Computed values

At the r2SCAN-D4//PBE0-D3(BJ) level, the gas-phase reaction cyclo[CH(SiH3)CHCHCHCH] → cyclo[C(SiH2)CHCHCHCH] + H2 (remark: the same calculation in ωB97M-V missed its lab check on main-group barriers) shows an activation enthalpy at 298 K (one step) of 283.0 kJ/mol. At the transition-state theory on HSE06-D3(BJ)//r2SCAN+rVV10 with a CCSD(T) cluster correction level, the etch step (*O)3Si(CH3) + HF(g) + HF(g) → (*O)2SiF(CH3) + *OH + HF(g) (HF breaking the Si-O back bond, with a second HF as the proton's relay) on a-SiO2 with 4.1 Si-CH3 groups/nm² (at the Si that starts bonded to O at 1.62, O at 1.64, O at 1.67 and C at 1.85 Å, whose 1.62 Å bond breaks, 1.45 nm² cell) (remark: r2SCAN+rVV10 missed its lab check on barriers; may include the release of crowding strain; one patch of a glass that a learned potential made; one site of one small amorphous model) shows a log10 of the rate constant of crossing the barrier in s⁻¹ (from the adsorbed state, 25 °C) of -4.6, a log10 of the rate constant of crossing the barrier in s⁻¹ (from the adsorbed state, 250 °C) of 2.0 and a log10 of the rate constant of crossing the barrier in s⁻¹ (from the adsorbed state, 600 °C) of 5.5. At the B3LYP-D4/C-PCM level, the second intermediate in the aqueous cleavage of the Si-O bond of Si(OSiH3)2(OH)-OSiH3 (a cluster model of SiO2) by water (helped by F⁻) (3 further explicit waters, etchant at 1 mol/L, associative path; at this point: adduct) shows a Si-O distance (bond to the leaving group) of 1.781 Å. According to ωB97M-V//ωB97X-D3(BJ), the gas-phase dissociation iBu → Me2C=CH2 + H (parent molecule: isobutyl radical) (remark: not checked against measurements) has a bond dissociation energy at 0 K of 1.26 eV. According to transition-state theory on rev-vdW-DF2//r2SCAN+rVV10, WCl5 adsorbed on bare Ru(0001) slab (1.01 nm² cell, gas at 10 Pa) (remark: this method missed its lab check on desorption) has a log10 of the equilibrium fractional coverage by the intact molecule, ignoring reactions (250 °C) of 0.0. According to PBEsol (partly with r2SCAN force constants) + T-matrix and Boltzmann transport, Sb on Ge's site in diamond-cubic Ge [Fd-3m] (charge +1, no free-carrier scattering, 1e20 defects/cm³) (remark: the same calculation in r2SCAN missed its lab check on dopants that give free carriers; the host's gap nearly or wholly closes in this functional) has a mean phonon-defect scattering rate from the force-constant change alone (0.5 THz) of 0.0013 ns⁻¹, a mean phonon-defect scattering rate from the force-constant change alone (1 THz) of 0.031 ns⁻¹, a mean phonon-defect scattering rate from the force-constant change alone (1.5 THz) of 0.54 ns⁻¹, a mean phonon-defect scattering rate from the force-constant change alone (2 THz) of 7.1 ns⁻¹, a mean phonon-defect scattering rate from the force-constant change alone (3 THz) of 5.1 ns⁻¹ and a mean phonon-defect scattering rate from the force-constant change alone (4 THz) of 0.30 ns⁻¹. According to LAK on r2SCAN geometries, an O atom (bonded to 3 In and 1 Zn at 2.08 to 2.26 Å) in amorphous indium gallium zinc oxide with an atomic ratio of In:Ga:Zn = 3:1:2 (defect-free, quenched sample 3) (remark: such values missed their lab check; a learned potential made the glass) has a quadrupole coupling C_Q of ¹⁷O of -2.64 MHz. According to RPBE//rev-vdW-DF2, Al(CH3)F2 adsorbed on Al-terminated Al3Ti(110) (remark: the same calculation in rev-vdW-DF2 missed its lab check) has an adsorption energy (negative if bound) of -1.20 eV and a formation energy (against Al(s), CH4(g), HF(g) and H2(g)) of -3.08 eV. According to r2SCAN+rVV10, a parallel bilayer of BN with its upper layer shifted 5/12 of the cell's long diagonal from Ab Ab stacking (under a vertical pressure of 8 GPa, sites lettered from the bottom, anions in capitals, Ab Bc is at 1/3) (remark: not checked against measurements) has an energy (enthalpy) relative to Ab Bc stacking of 7.44 meV per unit cell, an interlayer spacing between the facing atomic planes of 2.934 Å and an electrostatic potential step (vacuum above minus below) of 201.9 mV. According to r2SCAN, B at the Al position next to the N self-interstitial in w-AlN (charge -1, atom: B with 4 N at 1.47 to 1.70 Å, part of the defect) has a Bader charge of B (ground state) of 2.15 e. At the RPBE ΔSCF on r2SCAN+rVV10 geometries level, an N atom (bonded to 2 C and Si) of intact adsorbed SiMe3(NMe2) on Ir(111)-(2×2)-O (θ = 1/4, fcc sites) (coverage 0.98 per nm²) (remark: not checked against measurements; at best metastable, as a reacted form is lower) shows a core-level N 1s binding-energy shift (relative to N bonded to 2 C and Si in gaseous SiMe3(NMe2), after adding the adsorbate-free surface's work function) of -0.07 eV. At the r2SCAN+rVV10//rev-vdW-DF2 level, Rh(CH2CHCHCH2) adsorbed on Rh(111) (remark: the same calculation in rev-vdW-DF2 missed its lab check; the slab's lower magnetic state isn't used) shows a formation energy (against Rh(s), CH4(g) and H2(g)) of 4.12 eV.